Calculated properties

hydrogen interstitial (H_i) in amorphous In-Ga oxide with In:Ga = 2:1 (180-atom supercell, sample 5) was studied in HSE06 (relaxed in HSE06) (remark: a learned potential made the glass; the activation energy is too high, to judge by measurements), where its minimax barrier for long-range diffusion starting at the lowest-energy site, charge state +1 equals 1.21 eV.
Within HISS, H_i defect in amorphous In-Ga-Zn oxide, cation ratio In:Ga:Zn = 2:1:3 (162-atom supercell, sample 7) (remark: a learned potential made the glass; the activation energy is too high, to judge by measurements; the highest saddle's energy is only estimated) is found to have a minimax barrier for long-range diffusion starting at the lowest-energy site, charge state +1 of 1.29 eV.
hydrogen interstitial (H_i) in amorphous In-Zn oxide with In:Zn = 1:2 (156-atom supercell, sample 6) was studied in HSE06 (relaxed in HSE06) (remark: a learned potential made the glass; the activation energy is too high, to judge by measurements), where its minimax barrier for long-range diffusion starting at the lowest-energy site, charge state +1 equals 1.36 eV.
an O vacancy in amorphous InGaZnO4 of low density (5.24 g/cm³) (168-atom sample no. 8) was studied in DFT-HSE06 (remark: a learned potential made the glass; not checked against measurements), where its minimax barrier for long-range diffusion starting at the lowest-energy site, charge state +2 equals 1.72 eV.
Within HSE06 (relaxed in HSE06), an O vacancy in amorphous In-Ga-Zn oxide (In:Ga:Zn = 2:1:2) (161-atom sample no. 5) (remark: a learned potential made the glass; not checked against measurements; corrected for the glass's own relaxation) is found to have a minimax barrier for long-range diffusion starting at the lowest-energy site, charge state +2 of 1.50 eV.
oxygen vacancy (V_O) in amorphous indium gallium zinc oxide with In:Ga:Zn = 2:1:1 (171-atom supercell, sample 7) was studied in HISS (remark: a learned potential made the glass; not checked against measurements; the highest saddle's energy is only estimated; corrected for the glass's own relaxation), where its minimax barrier for long-range diffusion starting at the lowest-energy site, charge state +2 equals 1.37 eV.
H_i defect in amorphous In-Ga-Zn oxide, cation ratio In:Ga:Zn = 3:1:2 (168-atom supercell, sample 4) was studied in DD-PBE0 (remark: a learned potential made the glass; the activation energy is too high, to judge by measurements), where its minimax barrier for long-range diffusion starting at the lowest-energy site, charge state +1 equals 1.23 eV.
Within DFT-HSE06, hydrogen interstitial (H_i) in amorphous Ga-Zn oxide with Ga:Zn = 1:1 (sample mean) (remark: a learned potential made the glass; the activation energy is too high, to judge by measurements) is found to have a minimax barrier for long-range diffusion starting at the lowest-energy site, charge state +1 of 1.30 eV.